Compound	Space group	Functional	Result
Rb4ScPu3S8	R-3m	r²SCAN+rVV10	m_e* (DOS) 17 m_0; N_C (300 K) 1.8e+21 per cm³; splitting between the lowest CB and the next like-spin CB 0.00 eV; absolute energy difference between the majority- and minority-spin conduction band edges 0.45 eV; effective mass of holes 49 m_0; density-of-states mass m_d* for holes 14 m_0
SrMn2CrF8	Cmmm	r²SCAN+U	m_e* (DOS) 0.61 m_0; N_C (300 K) 1.2e+19 per cm³; splitting between the lowest CB and the next like-spin CB 0.20 eV; effective mass of holes 5.8 m_0; density-of-states mass m_d* for holes 11 m_0; effective density of states in the valence band at 300 K 9.7e+20 per cm³
C6H4N10S2Zn	C2/c	r²SCAN+rVV10	m_e* (DOS) 3.1 m_0; N_C (300 K) 1.4e+20 per cm³; energy difference between the first and second conduction bands 0.00 eV; effective mass of holes 6.9 m_0; density-of-states mass m_d* for holes 9.7 m_0; effective density of states in the valence band at 300 K 7.5e+20 per cm³
K3AmSi2O7	Cmcm	r2SCAN meta-GGA	m_e* (DOS) 13 m_0; N_C (300 K) 1.2e+21 per cm³; splitting between the lowest CB and the next like-spin CB 0.00 eV; absolute energy difference between the majority- and minority-spin conduction band edges 1.39 eV; effective mass of holes 21 m_0; density-of-states mass m_d* for holes 11 m_0
Ag3CuF6	P21/c	r2SCAN meta-GGA	m_e* (DOS) 11 m_0; N_C (300 K) 9.2e+20 per cm³; splitting between the lowest CB and the next like-spin CB 0.00 eV; effective mass of holes 14 m_0; density-of-states mass m_d* for holes 13 m_0; effective density of states in the valence band at 300 K 1.2e+21 per cm³
Ba5MnN5	C2/m	r2SCAN meta-GGA	m_e* (DOS) 4.8 m_0; N_C (300 K) 2.7e+20 per cm³; splitting between the lowest CB and the next like-spin CB 0.02 eV; effective mass of holes 5.3 m_0; density-of-states mass m_d* for holes 6.6 m_0; effective density of states in the valence band at 300 K 4.2e+20 per cm³
C8H5Br3FNO	P-1	r²SCAN+rVV10	m_e* (DOS) 5.4 m_0; N_C (300 K) 3.2e+20 per cm³; energy difference between the first and second conduction bands 0.14 eV; effective mass of holes 7.8 m_0; density-of-states mass m_d* for holes 6.4 m_0; effective density of states in the valence band at 300 K 4.1e+20 per cm³
Ba2LaAsO6	Fm-3m	r2SCAN meta-GGA	m_e* (DOS) 1.2 m_0; N_C (300 K) 3.4e+19 per cm³; energy difference between the first and second conduction bands 0.99 eV; effective mass of holes 2.6 m_0; density-of-states mass m_d* for holes 8.4 m_0; effective density of states in the valence band at 300 K 6.1e+20 per cm³
Tl2AtBr	R-3m	r²SCAN+rVV10	m_e* (DOS) 0.36 m_0; N_C (300 K) 5.3e+18 per cm³; energy difference between the first and second conduction bands 1.68 eV; effective mass of holes 0.40 m_0; density-of-states mass m_d* for holes 0.65 m_0; effective density of states in the valence band at 300 K 1.3e+19 per cm³
Nd3BeCrS7	P63	r2SCAN meta-GGA	m_e* (DOS) 5.3 m_0; N_C (300 K) 3e+20 per cm³; splitting between the lowest CB and the next like-spin CB 0.00 eV; effective mass of holes 1.0 m_0; density-of-states mass m_d* for holes 1.1 m_0; effective density of states in the valence band at 300 K 2.8e+19 per cm³
KLiRuBr6	P312	r²SCAN+rVV10	m_e* (DOS) 9.7 m_0; N_C (300 K) 7.6e+20 per cm³; splitting between the lowest CB and the next like-spin CB 0.00 eV; effective mass of holes 4.7 m_0; density-of-states mass m_d* for holes 5.3 m_0; effective density of states in the valence band at 300 K 3.1e+20 per cm³
LuIn(BO3)2	R-3	r2SCAN meta-GGA	m_e* (DOS) 0.57 m_0; N_C (300 K) 1.1e+19 per cm³; energy difference between the first and second conduction bands 2.52 eV; effective mass of holes 1.7 m_0; density-of-states mass m_d* for holes 4.5 m_0; effective density of states in the valence band at 300 K 2.4e+20 per cm³
Na2MnGeSe4	I-4	r²SCAN+rVV10	m_e* (DOS) 1.6 m_0; N_C (300 K) 5.2e+19 per cm³; splitting between the lowest CB and the next like-spin CB 0.35 eV; effective mass of holes 3.9 m_0; density-of-states mass m_d* for holes 4.7 m_0; effective density of states in the valence band at 300 K 2.6e+20 per cm³
Ag2HgSeCl2	Cmc21	r²SCAN+rVV10	m_e* (DOS) 0.33 m_0; N_C (300 K) 4.8e+18 per cm³; energy difference between the first and second conduction bands 0.48 eV; effective mass of holes 2.8 m_0; density-of-states mass m_d* for holes 4.7 m_0; effective density of states in the valence band at 300 K 2.6e+20 per cm³
Ca2WMoO6	P21/c	r²SCAN+U	m_e* (DOS) 2.4 m_0; N_C (300 K) 9.1e+19 per cm³; splitting between the lowest CB and the next like-spin CB 0.04 eV; effective mass of holes 4.3 m_0; density-of-states mass m_d* for holes 5.7 m_0; effective density of states in the valence band at 300 K 3.4e+20 per cm³
C18H20O2	P-1	r²SCAN+rVV10	m_e* (DOS) 7.1 m_0; N_C (300 K) 4.8e+20 per cm³; energy difference between the first and second conduction bands 0.03 eV; effective mass of holes 7.5 m_0; density-of-states mass m_d* for holes 8.5 m_0; effective density of states in the valence band at 300 K 6.3e+20 per cm³
SrZn2F6	C2/m	r2SCAN meta-GGA	m_e* (DOS) 0.56 m_0; N_C (300 K) 1e+19 per cm³; energy difference between the first and second conduction bands 3.36 eV; effective mass of holes 7.3 m_0; density-of-states mass m_d* for holes 14 m_0; effective density of states in the valence band at 300 K 1.3e+21 per cm³
Li4MnGeO6	C2	r²SCAN+U	m_e* (DOS) 6.8 m_0; N_C (300 K) 4.4e+20 per cm³; splitting between the lowest CB and the next like-spin CB 0.06 eV; effective mass of holes 3.5 m_0; density-of-states mass m_d* for holes 3.7 m_0; effective density of states in the valence band at 300 K 1.8e+20 per cm³
stannite-type copper zinc silicon selenide	-	r2SCAN meta-GGA	m_e* (DOS) 0.13 m_0; N_C (300 K) 1.2e+18 per cm³; energy difference between the first and second conduction bands 0.99 eV; effective mass of holes 0.72 m_0; density-of-states mass m_d* for holes 1.4 m_0; effective density of states in the valence band at 300 K 4.3e+19 per cm³
Li6NBr3	P21/c	r2SCAN meta-GGA	m_e* (DOS) 0.37 m_0; N_C (300 K) 5.7e+18 per cm³; energy difference between the first and second conduction bands 0.52 eV; effective mass of holes 14 m_0; density-of-states mass m_d* for holes 10 m_0; effective density of states in the valence band at 300 K 8.4e+20 per cm³
BaMgSi	Pnma	r2SCAN meta-GGA	m_e* (DOS) 0.98 m_0; N_C (300 K) 2.4e+19 per cm³; energy difference between the first and second conduction bands 0.22 eV; effective mass of holes 0.38 m_0; density-of-states mass m_d* for holes 1.9 m_0; effective density of states in the valence band at 300 K 6.7e+19 per cm³
Rb2SrPbCl6	P21/c	r²SCAN+rVV10	m_e* (DOS) 1.6 m_0; N_C (300 K) 4.9e+19 per cm³; energy difference between the first and second conduction bands 0.00 eV; effective mass of holes 2.4 m_0; density-of-states mass m_d* for holes 3.3 m_0; effective density of states in the valence band at 300 K 1.5e+20 per cm³
GaTa4Te6Se2	Imm2	r²SCAN+rVV10	m_e* (DOS) 1.0 m_0; N_C (300 K) 2.5e+19 per cm³; splitting between the lowest CB and the next like-spin CB 0.26 eV; absolute energy difference between the majority- and minority-spin conduction band edges 0.02 eV; effective mass of holes 2.9 m_0; density-of-states mass m_d* for holes 2.9 m_0
K2PmTbSe4	P2/m	r²SCAN+rVV10	m_e* (DOS) 1.0 m_0; N_C (300 K) 2.6e+19 per cm³; energy difference between the first and second conduction bands 0.02 eV; effective mass of holes 0.72 m_0; density-of-states mass m_d* for holes 1.4 m_0; effective density of states in the valence band at 300 K 4e+19 per cm³
rubidium difluoroiodate (RbIO2F2)	Pca21	r2SCAN meta-GGA	m_e* (DOS) 2.7 m_0; N_C (300 K) 1.1e+20 per cm³; energy difference between the first and second conduction bands 0.00 eV; effective mass of holes 4.1 m_0; density-of-states mass m_d* for holes 10 m_0; effective density of states in the valence band at 300 K 7.9e+20 per cm³
Na2Cr2TaSe6	C2/m	r2SCAN meta-GGA	m_e* (DOS) 4.1 m_0; N_C (300 K) 2.1e+20 per cm³; splitting between the lowest CB and the next like-spin CB 0.01 eV; absolute energy difference between the majority- and minority-spin conduction band edges 0.07 eV; effective mass of holes 1.9 m_0; density-of-states mass m_d* for holes 3.0 m_0
Al2CS	I-42d	r2SCAN meta-GGA	m_e* (DOS) 0.34 m_0; N_C (300 K) 5.1e+18 per cm³; energy difference between the first and second conduction bands 1.83 eV; effective mass of holes 0.85 m_0; density-of-states mass m_d* for holes 3.0 m_0; effective density of states in the valence band at 300 K 1.3e+20 per cm³
RbKSiTeS2	C2/m	r²SCAN+rVV10	m_e* (DOS) 1.2 m_0; N_C (300 K) 3.3e+19 per cm³; energy difference between the first and second conduction bands 0.75 eV; effective mass of holes 1.9 m_0; density-of-states mass m_d* for holes 3.9 m_0; effective density of states in the valence band at 300 K 2e+20 per cm³
C5H7CdCl2NO2	P212121	r²SCAN+rVV10	m_e* (DOS) 13 m_0; N_C (300 K) 1.2e+21 per cm³; energy difference between the first and second conduction bands 0.00 eV; effective mass of holes 2.3 m_0; density-of-states mass m_d* for holes 6.7 m_0; effective density of states in the valence band at 300 K 4.4e+20 per cm³
RbNa(SH)2	I4/m	r2SCAN meta-GGA	m_e* (DOS) 0.37 m_0; N_C (300 K) 5.7e+18 per cm³; energy difference between the first and second conduction bands 1.43 eV; effective mass of holes 2.3 m_0; density-of-states mass m_d* for holes 4.0 m_0; effective density of states in the valence band at 300 K 2e+20 per cm³
CaB2S4	Cccm	r2SCAN meta-GGA	m_e* (DOS) 0.60 m_0; N_C (300 K) 1.2e+19 per cm³; energy difference between the first and second conduction bands 0.83 eV; effective mass of holes 0.67 m_0; density-of-states mass m_d* for holes 1.5 m_0; effective density of states in the valence band at 300 K 4.6e+19 per cm³
Sr6Bi2PN	P21/c	r²SCAN+rVV10	m_e* (DOS) 0.13 m_0; N_C (300 K) 1.2e+18 per cm³; energy difference between the first and second conduction bands 0.13 eV; effective mass of holes 0.59 m_0; density-of-states mass m_d* for holes 0.65 m_0; effective density of states in the valence band at 300 K 1.3e+19 per cm³